diamond cubic Si, Al_Si–O_i center, charge -1, C1 but nearly Cs symmetry, local vibrational mode: the highest of 2, an asymmetric Si-O-Al stretch
functional: r2SCAN
kinetic energy distribution (KED) fraction for the O atom in the defect: 0.78
kinetic energy fraction of the mode localized on a Si neighbor at 1.59 Å from the defect O: 0.16
kinetic energy distribution (KED) fraction for the Al atom in the defect: 0.06
angle between ⟨111⟩ and the displacement of the defect O atom: 2 °

a-InGaZnO (In:Ga:Zn = 2:2:1), nearest metal to an H on metal at interstitial H (charge -1)
functional: LAK ΔSCF on r²SCAN geometries
remark: not checked against measurements; a learned potential made the glass; without the cell's charged background, about 0.2 eV higher per unit of positive charge; some sites include a lasting rearrangement of the glass; most sites probably have a lower form
minimum Zn 2p core-level shift (CLS) across 7 Zn sites, referenced to the mean Zn binding energy in the defect-free film: -0.37 eV
shift in Zn 2p core-electron binding energy (ΔCEBE) from the Zn average of the film without defects, maximum of 7 zinc sites: 0.68 eV